Simulation summary

crystal; symmetry; system; theory; result
VS2; -; sheet; PBE+D3(BJ); "density of states within about 0.2 eV of the Fermi energy 0.596 states/eV per atom; spin polarisation near the Fermi level -2.57 %; largest single-site spin moment (m_max) 0.381 μ_B"
TiGeO4; I-4m2; 1 + 1 superlattice; HSE; calculated energy band gap 4.1 eV
MgCl2 (magnesium chloride); -; two-dimensional crystal, bilayer, parallel stacking, Cl above subsurface Cl; PBE+D3(BJ); ionization potential (IP) 8.2 eV
tetragonal Zn2STe; No. 115; -; GGA-PBEsol; E_f -0.6 eV atom⁻¹